## β-silicon nitride, C_N–O_i complex, charge +1, on the N site with 3 Si at 1.73 Å, atom: O with 1 C at 1.24 Å and 1 Si at 1.62 Å, part of the defect
HSE06 ΔSCF on r2SCAN geometries results
remark: such values missed their lab check
O 1s BE shift referenced to the oxygen-on-nitrogen defect with charge +1: -0.26 eV

## amorphous phase of In-Ga-Zn-O with 2:1:1 cation stoichiometry, O atom (neighbours In at 2.09 Å (which has 5 O), In at 2.12 Å (4 O), In at 2.18 Å (6 O), In at 2.53 Å (6 O); 2.87 Å from the defect) at interstitial H (charge -1; as H on metal; nearest metals In at 1.7 Å, Zn at 2.3 Å, Ga at 3.0 Å, In at 3.4 Å and In at 3.4 Å)
r2SCAN ΔSCF results
remark: not checked against measurements; a learned potential made the glass; usually not the lowest form at this charge; without the cell's charged background, about 0.2 eV higher per unit of positive charge
O 1s core-level shift (CLS) from the mean O binding energy in the pristine film: -0.81 eV

## amorphous GaZnO_x (Ga/Zn = 1/2), O atom (of those within 4 Å) whose 1s level changes most at an O vacancy holding one H (charge -1; with two electrons trapped on metals)
LAK ΔSCF on r2SCAN geometries results
remark: not checked against measurements; a learned potential made the glass; without the cell's charged background, about 0.2 eV higher per unit of positive charge; some sites may ionize in a larger cell; some sites include a lasting rearrangement of the glass; most sites are probably less stable than at charge +1
mean O 1s core-level binding-energy shift over 5 sites (relative to the O mean in the defect-free film): -0.22 eV
lowest of 5 site-resolved oxygen 1s binding-energy shifts, with the oxygen mean in the defect-free film taken as zero: -0.82 eV
O 1s core-level binding energy shift relative to the O average in the defect-free film (maximum over 5 sites): 0.23 eV

## amorphous phase of In-Ga-Zn-O with 3:1:1 cation stoichiometry, O atom (of a hydroxyl; neighbours Ga at 2.15 Å (which has 5 O), In at 2.16 Å (5 O); H at 0.967 Å; 0.97 Å from the defect) at interstitial H (charge +1; as a hydroxyl; nearest metals Ga at 2.6 Å, In at 2.6 Å, In at 2.6 Å, In at 3.0 Å and Zn at 3.2 Å)
LAK ΔSCF on r2SCAN geometries results
remark: a learned potential made the glass; without the cell's charged background, about 0.2 eV higher per unit of positive charge
O 1s core-level shift (CLS) from the mean O binding energy in the pristine film: 2.13 eV

## a-Al2O3 on monolayer MoS2, O atom (bonded to 2 Al at 1.71 to 1.72 Å with an angle of 116°; 1.4 Å into the amorphous Al2O3 from the interface) in a stack
PBEsol ΔSCF on HSE06+D3(BJ) geometries results
remark: atoms' shifts narrowly missed their lab check; one small model of the interface
O 1s core-electron binding energy shift (ΔCEBE), with the a-Al2O3 interior average set to zero: -0.79 eV
O 1s BE shift due to initial-state effects, relative to the average BE inside the a-Al2O3 layer: -0.56 eV
ΔBE(O 1s) from final-state screening (vs. a-Al2O3 interior average): -0.23 eV

## amorphous In-Ga-Zn oxide (In:Ga:Zn = 4:2:3), O atom (neighbours Ga at 1.82 Å (which has 4 O), Zn at 1.99 Å (5 O), In at 2.08 Å (6 O); 3.38 Å from the defect) at an O vacancy (charge 0; the missing O was bonded to 1 In and 2 Ga; nearest metals Ga at 1.5 Å, In at 1.7 Å, Ga at 2.9 Å, In at 3.0 Å and Zn at 3.2 Å)
LAK ΔSCF on r2SCAN geometries results
remark: not checked against measurements; a learned potential made the glass
O 1s core-level shift (CLS) from the mean O binding energy in the pristine film: -0.24 eV

## amorphous In-Zn oxide (In:Zn = 1:5), O atom (neighbours Zn at 1.86 Å (which has 3 O), Zn at 1.89 Å (3 O), Zn at 1.94 Å (5 O); 2.99 Å from the defect) at interstitial H (charge -1; as H on metal; nearest metals Zn at 1.6 Å, Zn at 1.9 Å, Zn at 2.4 Å, Zn at 2.4 Å and Zn at 2.9 Å)
HSE06 ΔSCF on r2SCAN geometries results
remark: not checked against measurements; a learned potential made the glass; usually not the lowest form at this charge; without the cell's charged background, about 0.2 eV higher per unit of positive charge
O 1s core-level shift (CLS) from the mean O binding energy in the pristine film: -0.42 eV

## amorphous InGaZnO4, O atom (neighbours Zn at 1.97 Å (which has 4 O), Ga at 1.99 Å (5 O), In at 2.13 Å (5 O), Zn at 2.16 Å (5 O)), defect-free, quenched sample 2
LAK ΔSCF on r2SCAN geometries results
remark: not checked against measurements; a learned potential made the glass
O 1s core-level shift (CLS) from the mean O binding energy in the pristine film: -0.10 eV

## amorphous In-Ga-Zn oxide (In:Ga:Zn = 1:3:2), O atom (of a hydroxyl; neighbours Zn at 2.13 Å (which has 4 O), In at 2.24 Å (5 O), In at 2.31 Å (5 O); H at 0.974 Å; 0.97 Å from the defect) at interstitial H (charge -1; as a hydroxyl; nearest metals Zn at 2.6 Å, In at 2.6 Å, In at 2.7 Å, Ga at 3.0 Å and Ga at 3.1 Å)
r2SCAN ΔSCF results
remark: a learned potential made the glass; metals trap two of the electrons, and in HSE06 such forms are almost never as stable as charge +1; without the cell's charged background, about 0.2 eV higher per unit of positive charge
O 1s core-level shift (CLS) from the mean O binding energy in the pristine film: 1.26 eV

## anatase TiO2(001) hydroxylated to 4.7 terminal OH groups/nm², O atom (in C2F3O2; bonded to C, and to Ti of the surface) of the adsorbed product of the step OH* + CF3COOH → O2CCF3* + H2O, areal coverage of 0.78 per square nanometer
r2SCAN ΔSCF on r2SCAN+rVV10 geometries results
remark: not checked against measurements; the real surface's full reconstruction is left out; the product may have lower forms
ΔEB(O 1s) relative to C-bonded O in CF3COOH gas: -1.72 eV
O 1s CLS in the initial-state approximation, relative to O bonded to C in isolated CF3COOH molecules: 0.52 eV
O 1s final-state shift (screening part only) vs. C-bonded O in CF3COOH(g): -2.24 eV

## amorphous Al2O3 on amorphous InGaZn4O7, O atom (bonded to 1 H at 0.97 Å and 3 Al at 1.98 to 2.10 Å; bonded to the added H; 1.7 Å into the amorphous Al2O3 from the interface) at an O vacancy with added 2 H (charge +4; 0.1 Å into the amorphous InGaZn4O7 from the interface) in a stack
HSE06 ΔSCF results
remark: atoms' shifts narrowly missed their lab check; one small model of the interface; includes a wider rearrangement of the stack; the passivant doesn't stay bonded at the defect
O 1s binding energy shift with respect to the same atom without the defect: 4.00 eV

## wurtzite ZnO (space group P63mc), Sn on Zn's site next to Sn on Zn's site, charge +2, atom: O with 2 Zn at 1.99 to 2.01 Å and 2 Sn at 2.15 Å, 2.1 Å from the defect
PBEsol ΔSCF on r2SCAN geometries results
remark: such values missed their lab check
O 1s BE shift vs. pristine crystal: 0.83 eV

## amorphous InGaO_x (In/Ga = 3/1), O atom (neighbours In at 2.04 Å (which has 5 O), In at 2.11 Å (6 O), In at 2.12 Å (6 O); 2.55 Å from the defect) at an O vacancy holding one H (charge -1; as H on metal; the missing O was bonded to 1 In and 2 Ga; nearest metals Ga at 1.7 Å, Ga at 1.9 Å, In at 2.0 Å, In at 3.2 Å and Ga at 3.2 Å)
LAK ΔSCF on r2SCAN geometries results
remark: not checked against measurements; a learned potential made the glass; it may ionize in a larger cell; metals trap two of the electrons, and in HSE06 such forms are almost never as stable as charge +1; without the cell's charged background, about 0.2 eV higher per unit of positive charge
O 1s core-level shift (CLS) from the mean O binding energy in the pristine film: -0.30 eV

## hydroxylated (-111) face of monoclinic-phase HfO2 bearing 2.3 terminal and 2.3 bridging OH groups per square nanometer, O atom (in C6H18HfN3O3; bonded to 2 O) of the adsorbed product of the step O-Hf(NMe2)3* + O3 → O-Hf(NMe2)2(NMeCH2-OOOH)* (earlier: Hf(NMe2)4 binds at O-H and loses NMe2 as HNMe2), areal coverage of 0.76 per square nanometer
r2SCAN ΔSCF on r2SCAN+rVV10 geometries results
remark: not checked against measurements; the product may have lower forms; less sure, as electrons probably drifted into a level that the hole pulls down
core-level O 1s binding-energy shift (relative to O bonded to 2 O in gaseous O3): -8.05 eV
final-state (screening) part of the O 1s shift (relative to O bonded to 2 O in gaseous O3): -3.47 eV

## adsorbate-free Mo (110) facet, O atom (in C8H10O2Ru; bonded to C, and to 2 Mo of the surface) of reacted tricarbonyl(2,3-dimethylbutadiene)ruthenium (split into C8H10O2Ru (on Mo) and CO (on Mo)), areal coverage of 0.89 per square nanometer
r2SCAN ΔSCF on r2SCAN+rVV10 geometries results
remark: not checked against measurements; other products may be lower
ΔEB(O 1s) with Φ of the adsorbate-free surface added, referenced to the O site bonded to C in gaseous Ru(2,3-dimethylbutadiene)(CO)3: -3.32 eV
initial-state part of the O 1s shift (relative to O bonded to C in gaseous Ru(dmbd)(CO)3, after adding the adsorbate-free surface's work function): -0.18 eV
final-state (screening) part of the O 1s shift (relative to O bonded to C in gaseous Ru(dmbd)(CO)3, after adding the adsorbate-free surface's work function): -3.14 eV

## amorphous phase of In-Ga-Zn-O with 3:1:2 cation stoichiometry, O atom (of a hydroxyl; neighbours In at 2.17 Å (which has 6 O), In at 2.27 Å (5 O); H at 0.966 Å; 0.97 Å from the defect) at an O vacancy holding two H (charge +2; as one H on metal and a hydroxyl; the missing O was bonded to 2 In and 1 Ga; nearest metals Ga at 1.8 Å, In at 2.2 Å, In at 2.4 Å, Ga at 3.4 Å and Zn at 3.5 Å)
LAK ΔSCF on r2SCAN geometries results
remark: a learned potential made the glass; without the cell's charged background, about 0.2 eV higher per unit of positive charge
O 1s core-level shift (CLS) from the mean O binding energy in the pristine film: 1.43 eV